DFT results

| Formula | Symmetry | Functional | Result |
|---|---|---|---|
| BaCo2Pb2 | I4/mmm | MS0 | computed band gap Eg 0.00 eV |
| TiAlS3 | Pnma | SOGGA | net spin moment 0.20 μB/atom |
| Lu4SiSe3 | I4/mmm | DFT-HSE06 | computed band gap Eg 0.00 eV |
| VMnIrNi | Pmmm | DFT (LDA) | K0 282 GPa |